- Al4BaS7 (Cm): r²SCANh ΔHf -1.55 eV atom⁻¹
- YTlCs2I6 (Fm-3m): r²SCAN ΔHf -1.52 eV atom⁻¹
- WCrO3 (R-3): r²SCAN+U ρ_calc 9.26 g/cm3
- Re2AlO6 (P21/c): r²SCAN ρ_calc 8.95 g/cm3, energy relative to competing phases 55 meV per atom, atomisation energy per atom 6.05 eV atom⁻¹, DOS at the Fermi level 0.33 per eV per atom
- CaGe2F6 (P42/m): GGA-PBE ΔHf -2.71 eV atom⁻¹
- CoF3 (I4/mmm): r²SCAN+U maximum atomic magnetic moment μ_max 3.13 μB, magnetization 0.00 T, energetic preference for ferromagnetism over the lowest-lying alternative ordering -164 meV per magnetic atom [expt.: CoF3 (R-3c): ordered moment 4.4 μB (for Co, 4.2 K)]
- ordered Mg0.25Zn0.75Ir (P4/mmm): r²SCAN ΔHf -0.20 eV atom⁻¹
- Na2NiVCl6 (R3): r²SCAN+U maximum atomic magnetic moment μ_max 2.47 μB, magnetization 0.05 T, energetic preference for ferromagnetism over the lowest-lying alternative ordering -17 meV per magnetic atom
- TaMnF6 (P-1): r²SCAN+U magnetization M 0.50 Bohr magnetons per atom
- ThOF2 (Pnma): r²SCANh theoretical Eg^dir 6.57 eV, ρ_calc 8.53 g/cm3 [expt.: ThOF2 (phase not stated): density 9.1 g/cm³]
- CuBr2 (C2/m): constrained RPA (on PBEsol's bands without spin) constrained-RPA on-site interaction U for the frontier d manifold 1.9 eV, cRPA U/W ratio of the frontier d bands 1.94, ratio of the intersite electron-transfer energy cost to the hopping-induced orbital broadening 1.91
- beta-TiBa2O4: r²SCAN −ΔE_rxn with Si(s) 0.73 eV per Si atom, weight gain in the first step of silicon uptake 13.1 %
- NaAsSeS (Cc): r²SCAN volume per atom 24.6 Å^3/atom
- TlCrO3 (Pnma): r²SCAN magnetization M 0.00 Bohr magnetons per atom
- CsKAgSb (Ama2): HSE theoretical Eg^dir 1.89 eV
- PbNbBF10 (P1): HSE theoretical Eg 6.28 eV